compound	symmetry	case	theory	remark	result
S2Sn	P-3m1, no. 164	1T phase, slip plane (0001), shear direction [-1100], remaining stresses relaxed to zero	rev-vdW-DF2	the indices depend on the axes' setting, which may be turned 180° about c from the usual one	true shear stress at a shear strain of 1.4% 0.15 GPa; true shear stress at a shear strain of 3.5% 0.40 GPa; true shear stress at a shear strain of 7% 0.77 GPa; true shear stress at a shear strain of 8.8% 0.89 GPa; true shear stress at a shear strain of 10.5% 0.98 GPa; true shear stress at a shear strain of 12.2% 1.00 GPa
(01-12) surface of GaF3 with one extra GaF3 unit	-	reaction Ga(C2H5)* + F* + C2H6(g) → Ga(C2H5)2* + HF(g) at the added Ga atom (originally bonded to 6 F), in-plane supercell area: 2.01 nm2	r2SCAN+rVV10	not checked against measurements	reaction energy of ligand uptake 1.38 eV
a single Nb adatom on bare WC(0001), ending in W	-	unreacted with the surface	RPBE	the same calculation in r2SCAN+rVV10 missed its lab check	adsorption energy relative to the isolated gas-phase atom (positive = exothermic) 5.35 eV
amorphous InGaZnO_x (In/Ga/Zn molar ratio 1/3/2)	-	O atom (neighbours Ga at 1.84 Å (which has 4 O), Ga at 1.88 Å (5 O), In at 2.17 Å (5 O)), quenched sample no. 7, free of defects, convolved with a 1 eV broadening function, energies calibrated on the observed peak of ZnO	r2SCAN with a full core hole	such values missed their lab check; a learned potential made the glass	rising-edge energy at 0.25 Mb in the O K-edge absorption spectrum 532.41 eV; O K-edge absorption centroid position in the 528–548 eV window 538.67 eV; 1st peak energy in O K-XANES (of 3 peaks) 535.2 eV; absorption peak position E_peak at the O K edge (peak 2 of 3) 538.5 eV; position of the 3rd of 3 oxygen K-edge X-ray absorption peaks 540.8 eV
S-substituted 3C-SiC (F-43m, 1.56% of the Si sublattice, dopant concentration 7.6×10²⁰ cm⁻³)	-	periodic doping, neutral charge state, lattice vectors held at pristine r2SCAN values, -43m symmetry at the dopant, SOC off	TASK on r2SCAN geometries	not checked against measurements; another form is close in energy, and other methods may prefer it	EF relative to the CB edge 0.617 eV
an extra Hf atom in amorphous TaB2	-	relaxed from the largest voids, mean over sites	PBEsol on r2SCAN geometries	the same calculation in r2SCAN missed its lab check; a learned potential made the glass; other atoms move most in some hops; some hops don't start from their lowest state; the glass settled further at some sites; single hops understate the barrier to diffusion	migration barrier of the lowest-energy single hop, relative to its starting site 3.15 eV; solution energy at the easiest hop's saddle against bulk Hf 2.49 eV
initially bare ZrN(100), after adsorbing 2.4 Cl per nm²	-	reaction Cl(g) → Cl(surface), 0.84 nm² cell	RPBE//r2SCAN+rVV10	not checked against measurements	mean differential reaction energy over the range from zero to this coverage -4.12 eV
wet-etch step in which HF2⁻, with NH4⁺ present, breaks the Si-Si bond of SiH-Si at a corner of a ten-atom silicon cluster terminated by H (cluster model of the (111) Si face), in aqueous solution	-	3 extra waters included explicitly, relative to the preassociated etchant at 1 M, direct path without adduct, other than the lowest found	ωB97M-V/C-PCM//B3LYP-D4	this method missed its lab check	ΔG‡ at 25 °C (maximum rise in G from the reactants or any prior minimum) 127.4 kJ/mol
surface reaction SiH3CH3* → CH3* + SiH3* over Si-terminated C54-phase TiSi2(111) pre-covered by 10.3 Cl atoms per square nanometre	-	periodic surface cell of 1.36 square nanometres	harmonic transition-state theory on optB88-vdW//rev-vdW-DF2	the same calculation in rev-vdW-DF2 missed its lab check on clean surfaces' barriers; the surface itself rearranges; the layer rearranges into a lower form than its reference; the layer has a lower arrangement that the search missed; the barrier may be too high, as the path starts above the reactants' lowest state; counts from the reactant's rearranged layer; the top may be too high, as its layer is in a higher form than the reactant's; may include a further rebuilding of the surface	log10 of the forward rate constant in s⁻¹ at 200 °C -22.0; log10 of the forward rate constant in s⁻¹ at 300 °C -16.4; log10 of the forward rate constant in s⁻¹ at 400 °C -12.4
hexagonal La2O3	P-3m1, no. 164	N_O–Sr_La, charge state +3, total spin 1/2, O site with CN = 4 (avg. O–La 2.39 Å), point group ≈ C1	HSE06	-	net spin magnetization summed over all La sites 0.02 electrons; net spin magnetization summed over all N sites 0.58 electrons; net spin magnetization summed over all O sites 0.40 electrons; net spin magnetization summed over all Sr sites 0.00 electrons
gaseous InCl2(NiPr2)	-	name: dichloro(diisopropylamido)indium	ωB97M-V//ωB97X-D3(BJ)	not checked against measurements; the ion is at best metastable	adiabatic IE 7.59 eV
AlCTa2	P6_3/mmc, no. 194	Zr diffusion via vacancies, starting from Zr_Al + V_Al, lowest-energy pair with Zr moved to the Ta site	r2SCAN	-	transition-state zirconium magnetic moment 0 μ_B; relaxation volume ΔV_rel at the transition state 7.6 Å3; minimum Zr-Ta distance at the transition state 2.67 Å; minimum Zr-Al distance at the transition state 2.69 Å
gaseous ZnMe	-	name: methylzinc	binary-encounter-Bethe (BEB) theory on G0W0 levels//ωB97X-D3(BJ)	not checked against measurements	electron energy at the ionization cross section maximum 74 eV
MgAl2O4 glass	-	reaction Al-O + HF → Al-F + H-O of one molecule with one Al-O bond, single site picked for low TS energy, d(Al–O) = 1.84 Å, attacked Al coordination 5 O, leaving O coordination 2 Al + 1 Mg, angles to the bond at that O = 94°, 141°	PBE0-D3(BJ) on r2SCAN+rVV10 geometries	not checked against measurements; a learned potential made the glass; the search is unsure in glasses with a metal	pre-reaction complex (PRC) formation energy from the free gas molecule and the empty glass host -0.44 eV
hydroxylated α-Al2O3(0001), with 15.3 bridging OH per nm²	-	reaction O-H* + (O)2HfCl2* → (O)3HfCl* + HCl (later ligand exchange; following O-H* + HfCl4 → O-HfCl3* + HCl and then O-H* + O-HfCl3* → (O)2HfCl2* + HCl; the grafted Hf is bonded to two O and one OH of the surface), 1.37 nm² cell	r2SCAN+rVV10	not checked against measurements; may be largely strain	energy change of reaction, final state = separated products 2.42 eV; ΔE_rxn (adsorbed products, before desorption) 2.00 eV; desorption energy of the volatile product 0.42 eV
Co interstitial in a-TeO2	-	q = 0, mean over supercells	r2SCAN	not checked against measurements; a learned potential made the glass	migration energy barrier to a distance of 10 Å, referenced to the lowest site 2.18 eV